DFT results

Within HSE, Ge on Cu's site in Cu2CdGeSe4 [Pmn21] is found to have a donor level (0/+1) above Ev of 0.94 eV and a donor level (0/+1) below Ec of 0.00 eV.